Task: estimate the r²SCAN result for monoclinic Ca$_4$Rh$_2$Zn$_3$ [C2/m].
Answer: bare conduction-electron plasma energy E$_p$ 3.36 eV, lowest principal unscreened plasma frequency 2.76 eV, ħω of the lowest plasmon 8.15 eV, plasmonic quality factor −ε$_1$/ε$_2$ at 633 nm 0.48, solar absorptance of an opaque sample 41 % and visible transmittance T$_{vis}$ at a film thickness of 10 nm 42 %

Q: What does r2SCAN+U give for LiFeMoO4Cl [P21/m]?
A: The 3d orbital population per Fe atom (occupied states) is 6.1, the DOS-weighted average of E − E$_{VBM}$ over occupied Fe 3d states is -3.37 eV, the 4d orbital population per Mo atom (occupied states) is 3.4, the DOS-weighted average of E − E$_{VBM}$ over occupied Mo 4d states is -5.50 eV, the 2p orbital population per O atom (occupied states) is 4.9 and the DOS-weighted average of E − E$_{VBM}$ over occupied O 2p states is -3.96 eV.